Computed values

a-In-Ga-O (cation ratio In:Ga = 1:5), Ga atom (neighbours O at 1.82, 1.84 and 1.88 Å; H at 1.59 Å; nearest metal Ga at 2.87 Å; 1.59 Å from the defect) at an O vacancy holding two H (charge +2; as one H on metal and a hydroxyl; the missing O was bonded to 3 Ga; nearest metals Ga at 1.8 Å, Ga at 2.1 Å, Ga at 2.1 Å, Ga at 3.1 Å and Ga at 3.6 Å); HSE06 ΔSCF on r2SCAN geometries (remark: not checked against measurements; a learned potential made the glass; without the cell's charged background, about 0.2 eV higher per unit of positive charge); core-level Ga 2p binding-energy shift (relative to its element's mean in the defect-free film) -0.03 eV
GaN, chromium incorporated on the gallium sublattice, charge -1, spin 2, about C3v symmetry, nucleus: N with 3 Ga at 1.92 Å and 1 Cr at 2.02 Å, 2.02 Å from the atom with the most spin; PBEsol on HSE06 geometries; isotropic ¹⁴N hyperfine coupling a -2.76 MHz; axial ¹⁴N hyperfine coupling b (A∥ = a + 2b) -0.51 MHz; quadrupole coupling eQVzz/h of ¹⁴N -0.72 MHz; net spin on the atom (in its Voronoi cell) 0.022 electrons
H-terminated Si(100)-(2×1) (one H per dimer atom), band of the Si-H stretch of SiH bonded to three Si (the higher in wavenumber of 2 such; one mode per cell) at the reacting site after the step Si-H* + Hf(NEt2)4 → Si-Hf(NEt2)3* + HNEt2, cell area 1.2 nm²; r2SCAN+rVV10 (remark: not checked against measurements; the product may have lower forms); infrared intensity (per cell, field normal to the surface) 12 km/mol
W2C (P-31m, No. 162), interstitial lithium (Li_i) diffusion; RPBE on r2SCAN geometries (remark: not checked against measurements); migration barrier (within the (001) plane) 1.71 eV; migration barrier (in all three dimensions) 1.94 eV; solution energy at the highest saddle (against bulk Li) 4.50 eV
*Al(CH2CHCH2)I2 → *AlI2 + *CH2CHCH2 on the Al-terminated (100) facet of NiAl; harmonic transition-state theory on r2SCAN+rVV10//rev-vdW-DF2 (remark: the same calculation in rev-vdW-DF2 missed its lab check on barriers); log10 of the forward rate constant in s⁻¹ (200 °C) 8.1; log10 of the forward rate constant in s⁻¹ (300 °C) 8.9; log10 of the forward rate constant in s⁻¹ (400 °C) 9.4; log10 of the reaction probability per collision from the gas (300 °C) 0.0
Sr4Zr3O10 member of the Ruddlesden-Popper homologous series, (001) film, +2% epitaxial strain, P21/c structure; PBEsol (remark: not checked against measurements; the Ruddlesden-Popper cell can't hold tilts that may lower it); lowest zone-center optical phonon (34-atom cell, no LO-TO splitting) 58 cm-1; highest zone-center optical phonon (34-atom cell, no LO-TO splitting) 745 cm-1
hydroxylated (010) surface of β-Ga2O3 with OH densities of 5.8 nm⁻² (terminal) and 5.8 nm⁻² (bridging), O atom (in C4H10GaO3; bonded to C and O) of the adsorbed product of the step O-GaEt2* + O3 → O-GaEt(CH2CH2-OOOH)* (earlier: GaEt3 binds at O-H and loses Et as C2H6), adsorbed at an areal density of 0.73/nm²; r2SCAN+rVV10 (remark: the product may have lower forms); bond length O-C 1.45 Å; bond length O-O 1.46 Å; height above the adsorbate-free surface's top heavy atom 0.5 Å
alpha-quartz SiO2 (P3_221, No. 154), copper–germanium defect pair (Cu_i–Ge_Si), charge +2, spin 1/2, about C1 symmetry, nucleus: Cu with 4 O at 1.88 to 2.24 Å, part of the defect and with the most spin; HSE06 (remark: transition-metal guests' couplings missed their lab check; much of the isotropic part may be the PAW potential's error; the orbital term is left out, and may be large); isotropic ⁶³Cu hyperfine coupling a 90.6 MHz
galena (PbS), germanium incorporated on the sulfur sublattice; r2SCAN+rVV10 with HSE06 band edges (remark: a lower state may be missing; this method missed its lab check on levels); zero phonon line (electron capture at charge -1) 0.60 eV; relaxation energy (electron capture at charge -1) 0.16 eV; emission width at 300 K (electron capture at charge -1) 0.21 eV
reaction Ir(MeCp)(chd)* → Ir(cyclo[C(CH2)CHCHCHCH])(chd)* + H* on Ir(211) precovered with 5.5 H per nm², 1.82 nm² cell, chd: 1,3-cyclohexadiene; harmonic transition-state theory on rev-vdW-DF2 (remark: this method missed its lab check on clean surfaces' barriers; an adsorbate's ring lies on the surface, and has nearly left its metal; may be too fast, as any rise to the separated fragments isn't counted); log10 of the forward rate constant in s⁻¹ (200 °C) 8.5; log10 of the forward rate constant in s⁻¹ (300 °C) 9.4; log10 of the forward rate constant in s⁻¹ (400 °C) 10.0
Nb2O5 (amorphous), reaction Nb-O + HBr → Nb-Br + H-O of one molecule with one Nb-O bond, product structure from scission of a representative 1.91 Å bond in a 151° Nb–O–Nb bridge, target Nb originally bound to 5 O, departing O to 2 Nb; r2SCAN+rVV10 (remark: a learned potential made the glass; other bonds change too; the molecule splits at another bond first; the attacked bond doesn't fully break); distance from the attacked Nb to the leaving O 2.19 Å; distance from the attacked Nb to the molecule's Br 2.39 Å; distance from the molecule's Br to the transferred H 3.04 Å; distance from the leaving O to the transferred H 0.98 Å
unsupported 8-cation-layer ZrO2 (010) slab cleaved from the centrosymmetric orthorhombic Pbcn phase, Miller indices referred to a 5.0 × 5.6 × 5.2 Å cell, clean surface; r2SCAN+rVV10 (remark: not checked against measurements; the Pbcn crystal isn't quite a minimum; it may have no barrier to the lower form; only metastable); effective coordination number in cation layer 3 (counted from the surface, mean of both faces) 5.8; effective coordination number in cation layer 4 (counted from the surface, mean of both faces) 5.8
hydroxylated α-Al2O3(0001), with 15.3 bridging OH per nm², band of the bend of OH bonded to two Al and Zn (the 3rd highest in wavenumber of 3 such; 2 modes per cell) at the reacting site after the step O-SiMe3* + ZnEt2 → O-ZnEt* + SiMe3Et (earlier: SiMe3(NMe2) binds at O-H and loses NMe2 as HNMe2), 1.4 nm² cell; r2SCAN+rVV10 (remark: such values missed their lab check in r2SCAN+rVV10; the product may have lower forms); harmonic wavenumber of the band's lowest mode 874 cm-1; harmonic wavenumber of the band's highest mode 884 cm-1; harmonic wavenumber (as seen by a field normal to the surface) 874 cm-1; harmonic wavenumber (as seen by a field parallel to the surface) 884 cm-1
4H-SiC, erbium incorporated on the silicon sublattice, 4H, Si(k) site, charge state +1, 2 unpaired electrons, free-carrier scattering neglected, directionally averaged; r2SCAN + T-matrix and Boltzmann transport (remark: this method missed its lab check on dopants that give free carriers; the defect's scattering is probably a little low; leaves out scattering by the defect's spin or reorientation; rough, as its electronic state depends on the k-points; sensitive to a small gap between the defect's levels); threshold defect concentration (lowering the lattice thermal conductivity at 300 K by 10%) 1.4e+18 cm⁻³; threshold defect concentration (lowering the lattice thermal conductivity at 300 K by 50%) 2.9e+19 cm⁻³
a single Sn adatom on Re(0001); PBEsol (remark: the same calculation in r2SCAN+rVV10 missed its lab check on metal adatoms); adsorption energy from the free atom (negative if bound) -4.441 eV
hydroxylated anatase-phase TiO2 (001), terminal OH site density 4.7 per nm², reaction O-H* + O-Ti(OEt)3* → (O)2Ti(OEt)2* + EtOH (later ligand exchange; following O-H* + Ti(OEt)4 → O-Ti(OEt)3* + EtOH; the grafted Ti is bonded to one O and one OH of the surface), 1.28 nm² surface cell; HSE06-D3(BJ)//r2SCAN+rVV10 (remark: r2SCAN+rVV10 missed its lab check on barriers; a higher saddle may lie on the way; a lower path may exist); activation barrier 0.71 eV; reverse barrier (from the adsorbed products) 0.43 eV; overall barrier (largest rise from any state to a later one, desorption included) 0.85 eV
porous low-k organosilicate glass (SiCOH) with two methyl groups per three Si atoms (simulated as Si27C18O45H54), reaction Si-CH3 + H2S → Si-SH + CH4 of one molecule with one Si-CH3 bond, scissile bond of 1.84 Å chosen to give a low-energy transition structure, attacked Si center bearing 3 O and 1 C, departing C bearing 3 H and 1 Si, angled 111°, 111° and 111° from that bond; PBE0-D3(BJ) on r2SCAN+rVV10 geometries (remark: barely checked against measurements; the glass is a bond-switching model; probably about 0.2 eV too low, to judge by coupled cluster on molecules); transition-state energy (relative to the free gas and the empty glass) 2.13 eV; activation barrier (from the molecule's lowest state beside the bond) 2.56 eV
gaseous CHF2I, name: difluoroiodomethane; G0W0@ωB97X-D3(BJ)//ωB97X-D3(BJ) (remark: not checked against measurements); binding energy of occupied level 10 (counted from the highest, with levels of like energy grouped) 21.8 eV; binding energy of occupied level 11 (counted from the highest, with levels of like energy grouped) 24.2 eV; binding energy of occupied level 12 (counted from the highest, with levels of like energy grouped) 38.2 eV; binding energy of occupied level 13 (counted from the highest, with levels of like energy grouped) 39.9 eV
bare Cu(111) slab, surface Cu atom (bonded to 9 Cu, and to Zr of the adsorbate; 0.1 Å above the adsorbate-free surface's top heavy atom) beside intact adsorbed Zr(NEtMe)4, adsorbed at an areal density of 0.67/nm²; r2SCAN ΔSCF on r2SCAN+rVV10 geometries (remark: its lab check passed, but had no case like this); core-level Cu 2p3/2 binding energy (from the Fermi level, calibrated to one measured line) 932.64 eV; core-level Cu 2p3/2 binding-energy shift (relative to the substrate's own line) -0.17 eV; initial-state part of the Cu 2p3/2 shift (relative to the substrate's own line) -0.24 eV; final-state (screening) part of the Cu 2p3/2 shift (relative to the substrate's own line) 0.07 eV
IrAl(110)/wz-AlN(0001)/IrAl(110) stack in short circuit, 8 cation planes thick, CsCl-type IrAl strained to fit the film, abrupt single-domain model, polarized from bottom to top, with one N moved from the film's outermost layer into the electrode at the bottom interface, one per 83 Å², neutral cell; PBEsol on r2SCAN+rVV10 geometries (remark: not checked against measurements; the electrode is strained by up to 5.8%; an electrode reconstructed; the defect may be spread over several sites); energy to move that N into the electrode 2.91 eV
Be/Ge co-substituted wurtzite GaN with cation-site fractions of 12.5% Be and 12.5% Ge, unstressed, one Ga36Be6Ge6N48 SQS, +P to −P along the lowest unconstrained path located, 48 f.u. switched; r2SCAN+rVV10; volume per cation site (at the transition state) 22.14 Å³; c/a ratio (at the transition state) 1.651; theoretical band gap (at the transition state) 2.09 eV
clean TiN(100), surface Ti atom (bonded to 5 N, and to N of the adsorbate; level with the adsorbate-free surface's top heavy atom; one of 2 alike) beside the adsorbed product of the step N2H4 → NHNH2* + H* (N2H4 dissociates at a bond to H), adsorbed at an areal density of 0.86/nm²; r2SCAN+rVV10 (remark: the program warned about the relaxation's electronic state; the product may have lower forms); shortest bond length Ti-N 2.09 Å; longest bond length Ti-N 2.14 Å; bond length Ti-N (to the adsorbate) 2.32 Å
Al2Au (Fm-3m, No. 225), silver diffusion by exchange with a vacancy, substitutional on the Al site, paired with V_Al; r²SCAN; Bader charge of Ag (at the transition state) -0.22 e; magnetic moment of Ag (at the transition state) 0 μB; relaxation volume (at the transition state) 5.2 Å³; shortest Ag-Au distance (at the transition state) 2.74 Å; shortest Ag-Al distance (at the transition state) 2.77 Å
displacement of one H2O from [Cr(C2H3O2)(H2O)5]²⁺(aq) by C2H3O2⁻(aq) to form [Cr(C2H3O2)2(H2O)4]⁺(aq), ligand, in any protonation state: acetate; r2SCAN-D4/SMD//B3LYP-D4 with 12 explicit outer waters (remark: the same calculation in ωB97M-V/SMD missed its lab check; the method's mean absolute error on like measurements is 2.9 log units); log10 of the binding constant at 25 °C 3.4
2H-MoSe2 (P63/mmc) containing 2.0×10²¹ cm⁻³ substitutional F_Se defects (6.25% of Se sites), bulk layered host, neutral dopants in periodic supercell geometry, lattice held at undoped r2SCAN+rVV10 values, site sym. m, w/o SOC; HSE06 on r2SCAN+rVV10 geometries (remark: not checked against measurements); theoretical band gap of the undoped host 1.387 eV
ordered Hf0.5Zr0.5O2 (Pc, No. 7), scandium–nitrogen defect pair (Sc_Hf–N_O), polar orthorhombic phase, Hf and Zr in alternate (001) planes, charge +3, spin 1/2, on the O site with 2 Hf and 1 Zr at a mean 2.11 Å, about C1 symmetry, nucleus: Sc with 6 O at 1.96 to 2.25 Å and 1 N at 2.29 Å, part of the defect, 2.29 Å from the atom with the most spin; PBEsol on HSE06 geometries (remark: transition-metal guests' couplings missed their lab check); isotropic ⁴⁵Sc hyperfine coupling a -10.9 MHz; axial ⁴⁵Sc hyperfine coupling b (A∥ = a + 2b) 3.35 MHz
Nb4N3 (I4/mmm, No. 139), interstitial hydrogen (H_i) diffusion, in the (001) plane, along the overall fastest direction, excluding tunneling; r2SCAN+rVV10 + harmonic transition-state theory on rescaled r2SCAN geometries and vibrations (remark: not checked against measurements; a lower path may have been missed); log10 of the diffusivity in m²/s (100 °C) -52.1; log10 of the diffusivity in m²/s (400 °C) -31.0; log10 of the diffusivity in m²/s (800 °C) -21.3; activation energy of diffusion (Arrhenius slope at 400 °C) 3.49 eV; log10 of the diffusion prefactor D0 in m²/s (400 °C) -4.9
WC (P-6m2, No. 187), osmium incorporated on the tungsten sublattice; optB86b-vdW on r2SCAN geometries (remark: not checked against measurements); solution energy (against bulk Os and bulk W) 1.10 eV
ZnSe, phosphorus incorporated on the selenium sublattice, in the q = -1 charge state; r²SCAN; distance from P to Zn (the 4 nearest Zn) 2.28 Å; stretching force constant between P and Zn (the 4 nearest Zn) 7.2 eV/Å²
the first transition state in the aqueous cleavage of the Si-Si bond of Si(SiH3)(OH)2-SiH3 (a cluster model of silicon) by water, 6 further explicit waters, in pure water, associative path; at this point: Si-O forms and H transfer; ωB97M-V/SMD//B3LYP-D4; Si-Si Wiberg bond order (bond to the leaving group) 0.81; intrinsic atomic orbital charge on the central Si 1.15 e; intrinsic atomic orbital charge on the leaving Si 0.19 e; Si-O Wiberg bond order (forming bond) 0.36
the aqueous equilibrium [La(C5H7O2)(H2O)7]²⁺ ⇌ [La(C5H7O2)(OH)(H2O)5]⁺ + H2O + H⁺, ligand, in any protonation state: acetylacetonate; PBE0-D3(BJ)/SMD//B3LYP-D4 with 12 explicit outer waters (remark: the same calculation in ωB97M-V/SMD missed its lab check; the method's mean absolute error on like measurements is 2.2 log units); pKa at 25 °C 8.4
InGaZnO4 quenched into the amorphous state at 3 K ps⁻¹, O atom (bonded to 1 In and 2 Ga; 3.91 Å from the defect) at interstitial H (charge -1; as a hydroxyl; nearest metals Ga at 2.4 Å, Zn at 2.4 Å, In at 2.5 Å, In at 2.8 Å and Ga at 3.3 Å); r²SCAN (remark: such values missed their lab check; a learned potential made the glass; it may ionize in a larger cell; metals trap two of the electrons, and in HSE06 such forms are almost never as stable as charge +1; includes a lasting rearrangement of the glass; the sign means little, as η is near 1); quadrupole coupling C_Q of ¹⁷O -4.11 MHz; field-gradient asymmetry η 0.99